First-principles data

1. CoFeB2 (space group Amm2), under biaxial strain of +1% in the (100) plane: optB86b-vdW magnetic moment 0.19 μB/atom
2. AuMnSe4 (space group P2/m), UUD spin structure: HSE magnetic moment 0.19 μB/atom
3. RhLa2CaO6 (space group R-3), under biaxial strain of -2.25% in the (0001) plane: OFR2 magnetic moment 0.10 μB/atom
4. Ti2ZrMoTe8 (space group P2/m): mBEEF magnetic moment 0.19 μB/atom
5. Sn2Co4Mn3 (space group P-3m1): r²SCAN magnetic moment 1.65 μB/atom
6. Co3Mn2Ge (space group P-3m1): rMS-RPBEl magnetic moment 1.50 μB/atom
7. PdFe7 (space group Pmmm): HSE magnetic moment 2.58 μB/atom
8. ZnFe2Sc2 (space group Immm): r²SCAN magnetic moment 0.58 μB/atom
9. Cu2Ag8Mn (space group C2/m): GGA-PBEsol magnetic moment 0.37 μB/atom
10. MnCoZn2 (space group P4/mmm): rMS-RPBEl magnetic moment 1.25 μB/atom
11. CdNiPtTi (space group I-4m2), lattice parameters set to TiPtNiZn values: r²SCAN magnetic moment 0.00 μB/atom
12. Eu2H3I (space group P-3m1): GGA-PBEsol magnetic moment 2.33 μB/atom